free-standing HfO2 slab (parent phase: tetragonal P42/nmc, orientation: (001), cation layers: 6), indexed in a 3.6 × 3.6 × 5.2 Å basis, double-sided H2O adsorption, 4 per side per 25 Å² cell
functional: r2SCAN+rVV10
remark: not checked against measurements; it may have no barrier to the lower form; only metastable
avg. cation Bader charge, cation layer no. 1 from surface, avg. of both faces: 2.67 e
avg. cation Bader charge, cation layer no. 2 from surface, avg. of both faces: 2.67 e
avg. cation Bader charge, cation layer no. 3 from surface, avg. of both faces: 2.67 e

a free-standing (011) film of 8 cation layers cut from polar orthorhombic (Pca21) Hf0.5Zr0.5O2, polar axis c, Hf and Zr in alternate planes, with 1 × (O added as a peroxide) on each face per 37 Å² cell, faces named by its polarization as cut
functional: r2SCAN+rVV10
remark: not checked against measurements; the film left that phase as it relaxed, and what it became depends on the search
average cation Bader charge in cation layer 1 (counted from the positive polar surface): 2.61 e
average cation Bader charge in cation layer 2 (counted from the positive polar surface): 2.65 e
average cation Bader charge in cation layer 3 (counted from the positive polar surface): 2.65 e
average cation Bader charge in cation layer 4 (counted from the positive polar surface): 2.66 e
average cation Bader charge in cation layer 5 (counted from the positive polar surface): 2.66 e
average cation Bader charge in cation layer 6 (counted from the positive polar surface): 2.65 e

free-standing (-201) nanosheet of β-Ga2O3 (C2/m) containing 6 layers of cations, p(2×1), on each face 1 O each exchanged for 2 Cl per 45 Å² cell, hkl on a = 12.2, b = 3.0, c = 5.8 Å
functional: r2SCAN+rVV10
remark: not checked against measurements
avg. cation Bader charge, cation layer no. 1 from surface, avg. of both faces: 1.92 e
avg. cation Bader charge, cation layer no. 2 from surface, avg. of both faces: 1.93 e
avg. cation Bader charge, cation layer no. 3 from surface, avg. of both faces: 1.95 e